{"formula": "H at the (310)[001] Σ5 STGB of bcc Mo", "case": "interstitial, 3.19 solute atoms/nm²", "xc": "r2SCAN + Landauer transport", "remark": "this method missed its lab check on pure metals' clean boundaries", "ΔγGB (specific resistance change from the clean GB) [fΩ m²]": 0.058, "area-normalized resistance [fΩ m²]": 0.724, "mean electron reflection probability [%]": 47.1, "area-normalized Landauer conductance [×10¹⁵ S/m²]": 0.6496}